DFT results

[PET-MAD-S 1.6 (machine-learned potential)] zirconium titanium vanadium silicide ZrTi2VSi4 in Pmm2, orthorhombic: volume = 15.3 Å³/atom